First-principles data

## hexagonal Li2BaPt3(10-11) slab [P6/mmm]
DFT (r2SCAN) results
surface energy: 0.99 J/m²

## LaCoAsH [P4/nmm]
DFT (r2SCAN) results
density: 7.01 g/cm³
energy above competing phases: 86 meV/atom
states at Fermi level: 0.44 per eV per atom

## Zr9C4O2 [C2/m], (20-1) surface
DFT (r2SCAN) results
work function: 3.99 eV

## tetragonal Ta3Ge2(221) slab [P4/mbm]
DFT (PBEsol) results
work function: 4.36 eV

## TlY3O6 [R-3]
hybrid DFT (HSE06) results
magnetic moment: 0.00 μB per atom

## triclinic ordered Sb2Se2.25S0.75 [P-1], cobalt at an interstitial site
the study of a defect (r2SCAN+rVV10, against HSE06's band edges) results
defect's formation energy in mid-gap, under the growth that favours it: 1.41 eV
interstitial's formation energy in mid-gap, from its element: 0.75 eV

## LaIn3Al8Sb12 [P1], (1-32) surface
DFT (r2SCAN) results
surface energy: 0.56 J/m²

## orthorhombic BaYFe2O5(120) slab [Pmma]
DFT (r2SCAN) results
surface energy: 0.95 J/m²

## monoclinic La4SI5 [C2/m]
r2SCAN+rVV10 results
elongation of the equilibrium shape: 1.86
flatness of the equilibrium shape: 1.25
share of the equilibrium shape on its main form of face: 42 %
mean surface energy of the equilibrium shape: 0.34 J/m²
formation energy of a 5 nm particle: -1.659 eV per atom
sphericity of the equilibrium shape: 0.81

## monoclinic Cu2HgSnSe3S [Cm]
the study of doping limits (r2SCAN, against HSE06's band edges) results
n-type doping limit below the conduction-band bottom: -0.19 eV
p-type doping limit above the valence-band top: 0.13 eV

## cubic Li2IrIn [F-43m]
DFT (PBEsol) results
bulk modulus: 92 GPa

## orthorhombic CaInI3 [Cmcm]
DFT (r2SCAN) results
density: 4.42 g/cm³
energy above competing phases: 14 meV/atom
cohesive energy: 2.97 eV/atom